SnSSe, point defect V_Se× in a sheet, 36-atom supercell; GGA-PBE; thickness between the outermost atoms 3.442 Å; mean radial shift ⟨Δr⟩ of the defect's first neighbours (negative if inward) 0.321 Å; largest displacement of a host atom 0.357 Å